[PET-OMat-S (machine-learned potential)] Pt3 Y2 Zn1 (R-3m, no. 166): bulk modulus B = 134 GPa
[GGA-PBEsol] MgLaAg2 (R-3m): bulk modulus B = 59 GPa
[MACE-MPA-0 (machine-learned potential)] Al3 Ru1 W2 (P63/mmc, no. 194): bulk modulus B = 228 GPa
[GGA-PBEsol] Au1 Ge1 Te4 (C2/m, no. 12): bulk modulus B = 68 GPa
[PET-OMAD-S+D3(BJ) (machine-learned potential)] K2 Mg1 Te2 (Ibam, no. 72): bulk modulus B = 21 GPa
[PET-MAD-S 1.6 (machine-learned potential)] B2 Ga1 In1 P4 (Amm2, no. 38): bulk modulus B = 107 GPa
[GGA-PBEsol] Ni8N (Fm-3m): bulk modulus B = 230 GPa
[GGA-PBEsol] Ca4 Mg2 S1 Te5 (C2/m, no. 12): bulk modulus B = 44 GPa
[AM05] Bi1 Mg1 Na1 (F-43m, no. 216): bulk modulus B = 28 GPa
[GGA-PBEsol] Al2 Hf1 Ti1 (P4/mmm, no. 123): bulk modulus B = 118 GPa
[GGA-PBEsol] As2 In4 P1 Sb1 (I-4, no. 82): bulk modulus B = 54 GPa
[GGA-PBEsol] Ag3 Al2 Ga1 Se6 (P31m, no. 157): bulk modulus B = 71 GPa
[GGA-PBEsol] N3 Ti1 W1 Zr1 (P-6, no. 174): bulk modulus B = 303 GPa
[SevenNet-l3i5 (machine-learned potential)] Cu1 Rh2 Zr1 (Fm-3m, no. 225): bulk modulus B = 172 GPa
[MACE-MPA-0 (machine-learned potential)] Zr2PdCu (P4/mmm): bulk modulus B = 114 GPa
[rVV10] Ge3S2Se4 (P3m1): bulk modulus B = 38 GPa